The reaction O-H* + Hf(NMe2)4 → O-Hf(NMe2)3* + HNMe2 (Hf(NMe2)4 = tetrakis(dimethylamido)hafnium) at a full inhibitor layer of butanoic acid (bound by nPrCOOH + OH* → C4H7O2* + H2O; 5.0 per nm²), less one molecule per cell, on amorphous HfO2 with 6.7 OH per nm² (1.19 nm² cell, gas at 10 Pa) was studied in transition-state theory on HSE06-D3(BJ)//r2SCAN+rVV10 (remark: not checked against measurements; a surface atom is drawn up, over an unknown barrier; an unconfirmed saddle; one patch of a glass that a learned potential made; the top may be a constrained point on the way into the layer; with estimated vibrations), where its Arrhenius activation energy of the reaction from the adsorbed state (250 °C) equals 1.36 eV, its log10 of the rate constant of the reaction from the adsorbed state in s⁻¹ (250 °C) equals -3.9, its log10 of the reverse rate constant in s⁻¹ (250 °C) equals 5.7 and its log10 of the reaction probability per collision (250 °C) equals -15.4.
Within transition-state theory on HSE06-D3(BJ)//r2SCAN+rVV10, the reaction O-H* + Si(NCO)4 → O-Si(NCO)3* + HNCO on methylated a-SiO$_2$ (SiOCH model) with 2.8 Si-CH$_3$ and 1.4 OH per nm² (10 Pa gas pressure, 1.45 nm² cell) (remark: r2SCAN+rVV10 missed its lab check on sticking probabilities; one patch of a glass that a learned potential made; the slab may have a lower form) is found to have a Arrhenius activation energy of the reaction from the adsorbed state (250 °C) of 1.32 eV, a log10 of the rate constant of the reaction from the adsorbed state in s⁻¹ (250 °C) of 0.1, a log10 of the reverse rate constant in s⁻¹ (250 °C) of -4.6 and a log10 of the reaction probability per collision (250 °C) of -11.3.
Within transition-state theory on optB88-vdW//r2SCAN+rVV10, the reaction HfCp2Me2 → C12H15Hf* + H* (by C-H scission; HfCp2Me2 = bis(cyclopentadienyl)dimethylhafnium) at a full inhibitor layer of acetylacetone (enol) (bound by Hacac → C5H7O2* + ½ H2; 2.5 per nm²), less one molecule per cell, on clean (0001) surface of ruthenium (10 Pa gas pressure, 1.57 nm² cell) (remark: not checked against measurements; with estimated vibrations) is found to have a Arrhenius activation energy of the reaction from the adsorbed state (250 °C) of 1.00 eV, a log10 of the rate constant of the reaction from the adsorbed state in s⁻¹ (250 °C) of 3.5, a log10 of the reverse rate constant in s⁻¹ (250 °C) of 5.5 and a log10 of the reaction probability per collision (250 °C) of -4.1.
The reaction [C3H3N2]* + Ru(tmm)(CO)3 → [C3H3N2]Ru(tmm)(CO)2* + CO (Ru(tmm)(CO)3 = tricarbonyl(trimethylenemethane)ruthenium) at a full inhibitor layer of imidazole (bound by imidazole → C3H3N2* + ½ H2; 6.1 per nm²) on clean (111) surface of copper (10 Pa gas pressure, 1.48 nm² cell) was studied in transition-state theory on r2SCAN+rVV10 (remark: not checked against measurements; from a constrained structure, not a true saddle; with estimated vibrations), where its Arrhenius activation energy of the reaction from the adsorbed state (250 °C) equals 3.27 eV, its log10 of the prefactor of the reaction from the adsorbed state in s⁻¹ (250 °C) equals 12.6, its log10 of the rate constant of the reaction from the adsorbed state in s⁻¹ (250 °C) equals -18.9 and its log10 of the reaction probability per collision (250 °C) equals -33.2.
Within transition-state theory on optB88-vdW//r2SCAN+rVV10, the reaction Hf(NMe2)4 → C8H23HfN4* + H* (by C-H scission; Hf(NMe2)4 = tetrakis(dimethylamido)hafnium) at a full inhibitor layer of butylsilane (bound by SiH3(nBu) → SiC4H11* + ½ H2; 4.7 per nm²) on clean (110) surface of tungsten (10 Pa gas pressure, 1.48 nm² cell) (remark: not checked against measurements; with estimated vibrations) is found to have a Arrhenius activation energy of the reaction from the adsorbed state (250 °C) of 2.54 eV, a log10 of the rate constant of the reaction from the adsorbed state in s⁻¹ (250 °C) of -15.9 and a log10 of the reaction probability per collision (250 °C) of -27.9.
Within transition-state theory on r2SCAN+rVV10, the reaction [C4H9S]* + Mo(CO)6 → [C4H9S]Mo(CO)5* + CO at a full inhibitor layer of butanethiol (bound by BuSH → C4H9S* + ½ H2; 5.6 per nm²), less one molecule per cell, on bare TiN(100) (1.78 nm² cell, gas at 10 Pa) (remark: not checked against measurements; an unconfirmed saddle; the reference layer relaxed to a lower form; with estimated vibrations) is found to have a Arrhenius activation energy of the reaction from the adsorbed state (250 °C) of 2.55 eV, a log10 of the prefactor of the reaction from the adsorbed state in s⁻¹ (250 °C) of 10.6, a log10 of the rate constant of the reaction from the adsorbed state in s⁻¹ (250 °C) of -13.9, a log10 of the reverse rate constant in s⁻¹ (250 °C) of 2.6 and a log10 of the reaction probability per collision (250 °C) of -27.5.